DFT results

When the (010) surface of Ga3NPAs (Imm2) (7.4 Å film) is calculated with mBEEF, the calculated Eg (direct) is 0.222 eV.
When TlInSe (C2/m) is calculated with PET-OMat-S (machine-learned potential), the isotropic shear modulus μ (Hill approximation) is 11.01 GPa, the Young's modulus (Voigt–Reuss–Hill average) is 28.16 GPa, the Hill-averaged Poisson ratio is 0.279, the longitudinal sound velocity vl (polycrystalline) is 2.272 km s⁻¹, the speed of sound (shear waves, polycrystal) is 1.258 km s⁻¹ and the θD from elastic constants is 131.9 K.
We ran DFT-r2SCAN on a (010)-oriented surface of ZrPt6Zn5 (Cmmm) (18.0 Å film) and found that its γ_surf is 1.78 J/m2.
When the neutral V_Ga defect (site 2 of 2) in Ga2NAs (Pmc2_1) (32-atom cell, from the pure elements) is calculated with PET-OMat-S (machine-learned potential), the ΔEf is 2.39 eV.
We ran DFT-r2SCAN on the (010) surface of Ga6PAs5 (Cm) (17.9 Å film) and found that its ionization potential is 5.18 eV.
When the Cl_S defect (site 4 of 8) in Ta2NbWS8 (P3m1) (1 in 32) is calculated with GAM (remark: doubtful: it includes the strain energy of another functional's geometry), the substitution energy E_sub is -0.86 eV.
When CaZrNb2O8 (I-4m2) is calculated with G0W0+BSE, the binding energy of the first direct exciton is 0.574 eV and the BSE refractive index at 589 nm is 2.042.
We ran rVV10 on the neutral V_Hf defect (4-fold site) in Hf3ZrS5Te3 (Pm) (24-atom cell, from the pure elements) and found that its ΔEf is 5.14 eV.
When Sc5Ag4In (P4/mmm) is calculated with OFR2 (remark: doubtful: it includes the strain energy of another functional's geometry), the E_form is -0.32 eV atom⁻¹.
We ran DFT-PBEsol on the B_N defect (site 2 of 3) in Ti3VCN3 (R3m) (1 in 12) and found that its D(E) averaged from about 0.4 eV below to about 0.4 eV above EF is 0.407 states/eV per atom.
We ran DFT-PBEsol on the neutral V_Cu defect in TbCuSi (P6_3/mmc) (24-atom cell) and found that its D(E) averaged from about 0.4 eV below to about 0.4 eV above EF is 2.399 states/eV per atom, its spin polarization around the Fermi energy is -80.56 %, its net spin magnetic moment per cell is 48.59 μ_B and its largest local spin magnetic moment μ_spin is 5.950 μ_B.
When ordered Mg0.5Cd0.5Zr3 (Cmmm) is calculated with OFR2, the V/N is 21.8 Å³/atom.
We ran DFT-HSE06 on Ru3Rh2CoAl6 (Immm) and found that its D(E) averaged from about 0.4 eV below to about 0.4 eV above EF is 0.229 states/eV per atom.
When Fe5Pt3PdNi (P4mm) is calculated with PBEsol+DMFT, the largest screened d-shell local moment in the paramagnetic phase is 2.622 μ_B and the largest instantaneous d-shell moment m_inst is 2.831 μ_B.
When a (110) thin film of MgYPt2 (about 7 Å thick, with Cd for the outermost Mg) is calculated with LDA (VWN), the D(E) averaged from about 0.2 eV below to about 0.2 eV above EF is 0.277 states/eV per atom.
We ran PBEsol+D3(BJ) on a (110) thin film of K2NaZnF6 (about 9 Å thick, with Br for the outermost F) (remark: doubtful) and found that its electron work function is 6.42 eV.
When Sc2FeAl4Si2 (I4/mmm) is calculated with DFT-r2SCAN, the D(E) averaged from about 0.4 eV below to about 0.4 eV above EF is 0.403 states/eV per atom.
When the Se_Sb defect in ordered InAs0.75Sb0.25 (P1) (1 in 4) is calculated with MS0 (remark: doubtful: it includes the strain energy of another functional's geometry), the substitution energy E_sub is -0.36 eV.
We ran rVV10 on W2SeTe3 (P-6m2) and found that its calculated largest spacing between adjacent energy levels near the Fermi level is 0.289 eV and its calculated energy separation between the highest filled and lowest empty states is 0.289 eV.
We ran WC on the As_Sb defect in LaYSbBi (R3m) (1 in 7) and found that its D(E) averaged from about 0.4 eV below to about 0.4 eV above EF is 0.200 states/eV per atom.
We ran PET-OMat-S (machine-learned potential) on La4PdAg3 (P4/mmm) (remark: without LO-TO splitting) and found that its highest phonon wavenumber at q = 0 (without LO–TO splitting) is 99 cm^-1.
We ran DFT-PBEsol on a (010)-oriented surface of NaNiO2 (P2_1/c) (9.0 Å film) and found that its γ_surf is 1.10 J/m2.
When the (11-20) surface of SrZnO2 (R-3m) (5.7 Å film) is calculated with MACE-MPA-0+D3(BJ) (machine-learned potential), the γ_surf is 0.81 J/m2.
When the neutral Se_i defect in TaWSe4 (P-6m2) (24-atom cell) is calculated with r²SCAN+rVV10 (remark: doubtful: the cells may differ in a second way, such as a distortion that only some of them made, so their differences needn't come from the stated change), the D(E) averaged from about 0.4 eV below to about 0.4 eV above EF is 0.300 states/eV per atom.